Simulation summary

| Crystal | Symmetry | Functional | Remark | Result |
|---|---|---|---|---|
| Ta4FeSi | P4/mcc, no. 124 | r²SCAN | - | maximum magnetic moment on an individual atom 1.58 μ_B; saturation magnetization 0.00 T; abs((N_↑ − N_↓)/(N_↑ + N_↓)) at EF 0.0 %; ferromagnetic stabilization energy relative to the lowest competing magnetic order -18 meV per magnetic atom |
| CeNiAl2 | Cmcm, no. 63 | r²SCAN | the magnetic order is undecided | maximum magnetic moment on an individual atom 0.91 μ_B; saturation magnetization 0.00 T; abs((N_↑ − N_↓)/(N_↑ + N_↓)) at EF 0.0 %; ferromagnetic stabilization energy relative to the lowest competing magnetic order -2 meV per magnetic atom |
| LaCeSi2 | Pmc2_1, no. 26 | r²SCAN | - | maximum magnetic moment on an individual atom 1.11 μ_B; saturation magnetization 0.23 T; abs((N_↑ − N_↓)/(N_↑ + N_↓)) at EF 9 %; ferromagnetic stabilization energy relative to the lowest competing magnetic order 8 meV per magnetic atom |
| inverse perovskite Ti3InN | - | r²SCAN | - | maximum magnetic moment on an individual atom 0.38 μ_B; saturation magnetization 0.00 T; abs((N_↑ − N_↓)/(N_↑ + N_↓)) at EF 0.0 %; ferromagnetic stabilization energy relative to the lowest competing magnetic order -8 meV per magnetic atom |
| Cr3GaN | P-4m2, no. 115 | r²SCAN | - | maximum magnetic moment on an individual atom 2.43 μ_B; saturation magnetization 0.00 T; abs((N_↑ − N_↓)/(N_↑ + N_↓)) at EF 0.0 %; ferromagnetic stabilization energy relative to the lowest competing magnetic order -235 meV per magnetic atom |
| CeTl | Pmmm, no. 47 | r²SCAN | the magnetic order is undecided | maximum magnetic moment on an individual atom 1.20 μ_B; saturation magnetization 0.00 T; abs((N_↑ − N_↓)/(N_↑ + N_↓)) at EF 0.0 %; ferromagnetic stabilization energy relative to the lowest competing magnetic order -1 meV per magnetic atom |
| RbCeTe2 | R-3m, no. 166 | r²SCAN | - | maximum magnetic moment on an individual atom 1.05 μ_B; saturation magnetization 0.00 T; ferromagnetic stabilization energy relative to the lowest competing magnetic order -1 meV per magnetic atom |